First-principles data

| Formula | Symmetry | Case | Functional | Remark | Log10 of the solubility in Cl atoms per host atom (100 °C) | Log10 of the solubility in Cl atoms per host atom (400 °C) | Log10 of the solubility in Cl atoms per host atom (800 °C) |
|---|---|---|---|---|---|---|---|
| tetragonal CuAl2 (copper dialuminide) | I4/mcm | chlorine in an interstitial position, HCl/H2 atmosphere at 1 bar per gas, in the absence of compound formation | r²SCAN+rVV10 on rescaled r²SCAN geometries | not checked against measurements | -33.3 | -20.8 | -15.0 |
| cubic Ta (tantalum) | Im-3m | bound vacancy–chlorine pair, vacancies in thermal equilibrium, Cl2 partial pressure of 1 bar, neglecting compound formation | r²SCAN+rVV10 on rescaled r²SCAN geometries | not checked against measurements | -22.2 | -13.9 | -10.0 |